Computed values

We ran r2SCAN+rVV10 on a surface Pt atom (bonded to 9 Pt, and to O of the adsorbate; 0.1 Å above the adsorbate-free surface's top heavy atom; one of 3 alike) beside the adsorbed product of the step OH* → O* + H* (earlier: OH is adsorbed alone) on bare (111)-oriented platinum surface (adsorption density 0.94 nm⁻²) (remark: the program warned about the relaxation's electronic state; the product may have lower forms) and found that its smallest bond length d(Pt–Pt) is 2.71 Å, its upper end of the Pt–Pt bond-length range is 2.97 Å and its bond length between surface Pt and adsorbate O is 2.03 Å.